Computed values

formula & space group & measured & method & calculated bandgap energy [eV] \\
\hline
Be3O4Sr & No. 190 & - & hybrid DFT (HSE06) & 5.7 \\
Cu2Li3O6Ta & No. 15 & - & DFT (r2SCAN) & 0.9 \\
monoclinic sodium carbonate & - & - & HSE06+D3 & 6.2 \\
Hf2N4Ta & No. 65 & - & DFT (PBE) & 0.0 \\
LiAgSn2Te3 & R3m & - & DD-r²SCANH with spin-orbit coupling & 0.7 \\
LiGeBr3 & P1 & - & hybrid DFT (HSE06) & 3.0 \\
S4SnSr3 & No. 160 & - & DD-RSH-CAM with spin-orbit coupling & 1.8 \\
bismuth triiodide & No. 63 & BiI3 (R-3): optical gap = 1.73 eV (298 K, optical absorption) & r²SCAN+D4 & 2.1 \\